Ti$_3$TaNbRu$_5$ [Pm] by LDA (remark: doubtful: it includes the strain energy of another functional's geometry) -> mixing enthalpy with respect to P2/m Ti$_3$Nb$_2$Ru$_5$ and P2/m Ti$_3$Ta$_2$Ru$_5$ 0.226 meV/atom